First-principles data

At the rev-vdW-DF2//r2SCAN+rVV10 level, HfCl4 adsorbed on a full inhibitor layer of octylphosphonic acid (bound by OctPO3H2 → PC8H18O3* + ½ H2; 5.7 per nm²) on clean (0001) facet of Ru (1.57 nm² cell) (remark: not checked against measurements; includes a rearrangement of the surface) shows a molecular ΔE_ads (negative for binding) of -0.32 eV. At the transition-state theory on rev-vdW-DF2//r2SCAN+rVV10 level, the reaction C2H5* + H2O → C2H6O + H* at a full inhibitor layer of iodoethane (bound by EtI → C2H5* + I*; 1.7 per nm²) on a-HfO2 with an OH site density of 6.7 sites/nm² (1.19 nm² cell, gas at 10 Pa) (remark: r2SCAN+rVV10 missed its lab check on layers' densities and losses; one patch of a glass that a learned potential made) shows an Arrhenius activation energy for reaction from the adsorbed state (250 °C) of 1.76 eV, a log10 of the first-order rate constant for reaction of the adsorbed species, in s⁻¹, at 250 °C of -4.5, a lg(k_rev/s⁻¹), T = 250 °C of -4.1 and a log10 of the probability of reaction per gas-surface collision at 250 °C of -15.1. According to transition-state theory on rev-vdW-DF2//r2SCAN+rVV10, H2 adsorbed on TiN(111) with the next layer's N sites all occupied by O, H on one in three O, and the product of MoO2Br2 reacting at O-H* to give O-MoO2Br* and HBr (0.93 nm² cell) (remark: not checked against measurements; the reference surface relaxed to a lower form) has a common logarithm of k_des in s⁻¹ for the molecularly adsorbed species leaving intact at 150 °C of 12.2, a common logarithm of k_des in s⁻¹ for the molecularly adsorbed species leaving intact at 250 °C of 12.2, a common logarithm of k_des in s⁻¹ for the molecularly adsorbed species leaving intact at 350 °C of 12.1 and a common logarithm of k_des in s⁻¹ for the molecularly adsorbed species leaving intact at 450 °C of 12.1. According to transition-state theory on optB88-vdW//r2SCAN+rVV10, the reaction [C3H5O]* + MoCl5 → Cl* + [C3H5O]MoCl4 at a full inhibitor layer of acetone (bound by acetone → C3H5O* + ½ H2; 4.7 per nm²) on clean (110) facet of W (1.48 nm² cell, gas at 10 Pa) (remark: not checked against measurements; each molecule is taken to wait as the bound ion; from a constrained structure, not a true saddle; the top may be a constrained point on the way into the layer; with estimated vibrations) has a lg(k_rev/s⁻¹), T = 400 °C of 3.7 and a log10 of the probability of reaction per gas-surface collision at 400 °C of -3.5. According to transition-state theory on HSE06-D3(BJ)//r2SCAN+rVV10, the reaction Mo(PhEt)2 → Mo(PhEt)* + PhEt (Mo(PhEt)2 = bis(ethylbenzene)molybdenum) on methylated amorphous SiO2 (a model of SiOCH), with 2.8 Si-CH3 and 1.4 OH per nm² (1.45 nm² cell, gas at 10 Pa) (remark: r2SCAN+rVV10 missed its lab check on sticking probabilities; a higher saddle may lie on the way; a lower path may exist; an approximate top, which may be no true saddle; one patch of a glass that a learned potential made; the saddle covers only part of the step; the saddle may be that of another motion; the slab may have a lower form) has a log10(r_net / s⁻¹) per site at 150 °C, competing reactions neglected of -20.6, a log10(r_net / s⁻¹) per site at 250 °C, competing reactions neglected of -15.9, a log10(r_net / s⁻¹) per site at 350 °C, competing reactions neglected of -12.9 and a log10(r_net / s⁻¹) per site at 450 °C, competing reactions neglected of -11.0.